crystal	symmetry	functional	remark	spin moment at the Rh site [μ_B]
HoRh	Pm$\bar{3}$m, #221	OFR2	4f moments left out	0.00